Simulation summary

compound & symmetry & case & functional & remark & result \\
\hline
Heusler AlMn$_{2}$V(110) surface & Fm$\bar{3}$m & film 6.1 angstroms in thickness & r2SCAN & doubtful & density of states within about 0.2 eV of the Fermi level 0.542 states/eV per atom; spin polarisation near the Fermi level -13.05 %; largest spin moment on one atom 3.205 μB \\
L12 Ni$_{3}$Si(111) surface & - & film 4.0 angstroms in thickness & PBEsol & - & density of states within about 0.2 eV of the Fermi level 1.120 states/eV per atom \\
WC(10$\bar{1}$0) surface & P6$_{3}$/mmc & film 5.1 angstroms in thickness & PBE & - & density of states within about 0.2 eV of the Fermi level 0.745 states/eV per atom \\
NbSiC2 & P63mc & (10-10) surface, 13.7 Å film & LDA & - & density of states within about 0.2 eV of the Fermi level 0.399 states/eV per atom \\
ReMoS$_{4}$ & Cm & - & LDA & - & density of states within about 0.2 eV of the Fermi level 0.414 states/eV per atom \\
Mo & Im-3m & (001) surface, 7.8 Å film & PBE & - & density of states within about 0.2 eV of the Fermi level 1.383 states/eV per atom \\
PdPtGeSi(100) surface & Pmn2$_{1}$ & film 7.1 angstroms in thickness & PBEsol & - & density of states within about 0.2 eV of the Fermi level 0.392 states/eV per atom \\
ZnLi & - & film with its surfaces parallel to the (111) planes, roughly 11 Å in thickness, outermost Li sites occupied by Au & PBE & - & density of states within about 0.2 eV of the Fermi level 0.310 states/eV per atom \\